Simulation summary

| Crystal | Symmetry | Case | Functional | Remark | Result |
|---|---|---|---|---|---|
| Sc₂Ni₂Sn | P4/mbm | (100) slab, terminated by Sc over Ni | r²SCAN | - | tensile surface stress averaged over directions 1.0 N/m |
| m-HfO₂ | - | sulfur at the oxygen position neighboring tin at the hafnium position | PBE0 | a level of S_O–Sn_Hf may be missing | binding energy (positive if they attract) (S_O(+4) + Sn_Hf(0) → S_O–Sn_Hf(+4)) 0.49 eV; binding energy (positive if they attract) (S_O(+2) + Sn_Hf(0) → S_O–Sn_Hf(+2)) 0.28 eV; binding energy (positive if they attract) (S_O(0) + Sn_Hf(0) → S_O–Sn_Hf(0)) 0.74 eV; binding energy (positive if they attract) (S_O(0) + Sn_Hf(-2) → S_O–Sn_Hf(-2)) 0.64 eV |
| Ba3NiTa2O9 | P-3m1 | (0001) surface, ending in half a plane of Ni over Ba | r2SCAN+U | - | moment within spheres of topmost atoms (Ni) 1.51 μB |
| Ba₃ThSe₅S₂ | Imm2 | barium vacancy, at (0, 0, 0) on Wyckoff site 2a, growth optimized to form this defect | r2SCAN+rVV10 with HSE06 band edges | - | formation energy with Fermi level in mid gap 0.93 eV |